DFT (r2SCAN) run on barium iridium gallium nitride (Ba2IrGaN) (No. 123), O substituting for N (O_N), O doping level: 25% (remark: doubtful: the cells may differ in a second way, such as a distortion that only some of them made, so their differences needn't come from the stated change) finished: electronic density of states near the Fermi level (within about 0.4 eV) = 0.540 states/eV per atom
rVV10 run on CuSiO3 (copper(II) metasilicate) (No. 51), P substituting for O (P_O) (2-fold site), 1/18 substitution (remark: not the ground state; doubtful: the moment doesn't fit the electron count, so bands are partly filled on this k-mesh) finished: net spin magnetization integrated over the cell = 6.171 μ_B, max. atomic spin moment ms = 0.659 μ_B
EAM (force field) run on NiAg2Al4 intermetallic (No. 107) (remark: doubtful: the cell is unstable against strain in DFT) finished: G_VRH = 31.36 GPa, VRH Young's modulus = 85.04 GPa, C11 = 164.5 GPa, C12 = 68.74 GPa, C13 = 83.29 GPa, C33 = 104.0 GPa
DD-r²SCANH run on Ba3Fe3Si2TaO14 (P321), neutral Fe vacancy, 46-atom cell (remark: not the ground state) finished: theoretical maximum bandgap in the neighbourhood of the Fermi energy = 2.049 eV, theoretical HOMO-LUMO gap = 2.049 eV, net spin magnetization integrated over the cell = 22 μ_B, max. atomic spin moment ms = 4.124 μ_B